First-principles data

At the HSEsol level, the intermetallic BaSrAgBi(110) surface (No. 216) (8.6 Å film) shows an electron affinity of 2.9 eV.
According to r²SCAN+D4, the (001) surface of BaCu2S2 (Pnma) (10.2 Å film) has an electron affinity of 1.9 eV.
At the DFT (PBEsol) level, the (11-20) surface plane of potassium thallium oxide KTlO2 (No. 166) (8.6 Å film) shows an electron affinity of 3.4 eV.
According to HISS, the Cd2ZnSSe2(110) surface (No. 36) (12.4 Å film) has an electron affinity of 4.2 eV.
At the DFT (PBEsol) level, the (100) surface plane of strontium indium arsenide Sr2InAs2 (No. 36) (8.6 Å film) shows an electron affinity of 3.3 eV.
According to DFT (r2SCAN), the (10-10) surface plane of cadmium zinc selenide CdZn2Se3 (No. 157) (12.2 Å film) has an electron affinity of 3.9 eV.
At the HSE03 level, the ScAgTe2O8(010) surface (No. 65) (10.7 Å film) shows an electron affinity of 5.6 eV.
According to r²SCAN+rVV10, the (001) surface of KCN (Pmmn) (5.3 Å film) has an electron affinity of 0.7 eV.
At the SCAN+rVV10 level, a nanosheet of AgCrO3F (No. 12) (2 layers) shows an electron affinity of 6.0 eV.
According to DFT-LDA, a nanosheet of cadmium manganese bromide CdMn2Br6 (No. 162) (2 layers) has an electron affinity of 4.8 eV.
According to HISS, the (010) surface of CuAlSeTe (Cc) (12.2 Å film) has an electron affinity of 3.7 eV.
According to DFT (r2SCAN), the (100) surface plane of cesium nickel hydride Cs2NiH4 (No. 139) (6.1 Å film) has an electron affinity of 1.1 eV.
At the DFT (r2SCAN) level, a chlorine dopant on a bromine site (ClBr) in a sheet of ZrS2Br2 (25% Cl) (remark: doubtful: the result may have an error that comes from the set-up or the analysis) shows an electron affinity of 4.6 eV.
At the hybrid DFT (HSE06) level, the RbBS2(11-20) surface (No. 167) (7.9 Å film) shows an electron affinity of 0.7 eV.
At the HSE12 level, the Sr2SbBr(11-20) surface (No. 166) (4.7 Å film) shows an electron affinity of 2.3 eV.
According to DFT (r2SCAN), the (010) surface plane of beryllium zinc telluride Be2ZnTe3 (No. 9) (18.3 Å film) has an electron affinity of 3.2 eV.
According to v2-sregTM, the (11-20) surface plane of potassium samarium sulfide KSmS2 (No. 166) (4.1 Å film) has an electron affinity of 4.3 eV.
According to r²SCAN+SOC, the (010) surface plane of barium bismuth sulfide Ba4Bi2S (No. 12) (9.6 Å film) has an electron affinity of 1.9 eV.
At the BLYP level, the LaHS2(010) surface (No. 11) (13.2 Å film) shows an electron affinity of 2.6 eV.
According to TM, the (110) surface plane of barium calcium zinc arsenide BaCaZnAs2 (No. 36) (16.7 Å film) has an electron affinity of 2.0 eV.
According to hybrid DFT (HSE06), the In4GaNAs4(100) surface (No. 82) (4.5 Å film) has an electron affinity of 4.3 eV.
According to WC, the (110) surface of Na2AgCl3 (I4/mmm) (11.1 Å film) has an electron affinity of 3.2 eV.
According to HISS, a selenium dopant on a bromine site (SeBr) in a sheet of LaBrI2 (1 in 8) has an electron affinity of 5.1 eV.
At the vdW-DF2 level, the (10-10) surface of wurtzite CdSe (P63mc) (11.2 Å film) shows an electron affinity of 4.8 eV. Measurements on CdSe (P63mc) find an electron affinity of 4.95 eV (approximate value).